Calculations on diamond(100)-(2×1) with each dimer atom capped by one H, plus 4.0 nm⁻² adsorbed HF (1.01 nm² cell) with HSE06//r2SCAN+rVV10 (remark: a rebuilt layer, which a real surface needn't reach; r2SCAN+rVV10 missed its lab check on level shifts) yield a surface-modification-induced change in vacuum level relative to the electrostatic potential at the slab center of 0.86 eV. With RPBE//r2SCAN+rVV10, we obtain for initially bare tetragonal SrTiO3(001), SrO-ended, after adsorbing 14.9 HCl per nm² (1.21 nm² cell) (remark: a lower structure may exist; a rebuilt layer, which a real surface needn't reach) a surface-modification-induced change in vacuum level relative to the electrostatic potential at the slab center of 4.20 eV. Calculations on α-quartz SiO2(0001) with 9.7 geminal silanols per nm², after replacing 9.7 OH per nm² by Cl (1.44 nm² cell) with RPBE//r2SCAN+rVV10 (remark: a rebuilt layer, which a real surface needn't reach) yield a surface-modification-induced change in vacuum level relative to the electrostatic potential at the slab center of 0.47 eV. With r2SCAN+rVV10, we obtain for the germanium (111) surface, fully chlorine-terminated with one Cl per top Ge atom, after adsorbing 9.6 Cl per nm² (1.25 nm² cell) (remark: a rebuilt layer, which a real surface needn't reach; this method missed its lab check on level shifts) a surface-modification-induced change in vacuum level relative to the electrostatic potential at the slab center of 0.49 eV. Calculations on initially bare rutile TiO2(110), after replacing 1.7 O per nm² by S (1.15 nm² cell) with HSE06//r2SCAN+rVV10 (remark: sensitive to the slab's thickness) yield a surface-modification-induced change in vacuum level relative to the electrostatic potential at the slab center of 0.20 eV. Calculations on the clean GaN(10-10) surface after uptake of 18.3 H atoms/nm² (0.99 nm² cell) with RPBE//r2SCAN+rVV10 (remark: a rebuilt layer, which a real surface needn't reach) yield a surface-modification-induced change in vacuum level relative to the electrostatic potential at the slab center of 0.69 eV. With HSE06//r2SCAN+rVV10, we obtain for H-terminated 4H-SiC(0001) (one H per top Si) with 1.0 H per nm² replaced by Br (0.98 nm² cell) (remark: on the hexagonally stacked one of this polytype's two terraces; r2SCAN+rVV10 missed its lab check on level shifts) a surface-modification-induced change in vacuum level relative to the electrostatic potential at the slab center of 0.16 eV. Calculations on initially bare α-Al2O3(0001), after replacing 7.3 O per nm² by S (1.37 nm² cell) with RPBE//r2SCAN+rVV10 (remark: a rebuilt layer, which a real surface needn't reach) yield a surface-modification-induced change in vacuum level relative to the electrostatic potential at the slab center of 1.62 eV.